DFT results

Compound; Space group; System; Method; Remark; Result
theta-aluminum oxide; -; hafnium-on-aluminum substitution neighboring the oxygen vacancy (Hf_Al–V_O), charge 0, spin 1/2, on the Al site with 6 O at a mean 1.93 Å and the O site with 3 Al at a mean 1.79 Å, about Cs symmetry, nucleus: O with 2 Al at 1.75 to 1.89 Å and 1 Hf at 2.07 Å, 2.07 Å from the atom with the most spin, mean of 2 alike; r2SCAN on HSE06 geometries; the sign means little, as η is near 1; eQV_zz/h at the ¹⁷O nucleus -2.24 MHz
hafnia; #29; tantalum-on-hafnium substitution neighboring a zirconium-on-hafnium substitution (Ta_Hf–Zr_Hf), charge 0, spin 1/2, about C1 symmetry, nucleus: O with 1 Ta at 2.02 Å, 1 Zr at 2.14 Å and 1 Hf at 2.15 Å, 2.02 Å from the atom with the most spin; r2SCAN on HSE06 geometries; the electron may be partly the host's own; "eQV_zz/h at the ¹⁷O nucleus 2.20 MHz; spin density integrated over the atom's Voronoi cell 0.033 electrons"